compound	space group	case	theory	computed E_gap [eV]
Sc4InSeS2	P2/m	-	HSE	0.0
LaIr2GeSi	I4mm	(100) surface, 12.4 Å film	HISS	0.0
RuSeTe	P213	-	HSE	1.2
HfPt3S8	C2/m	ultrathin sheet, 1L	TASK	1.6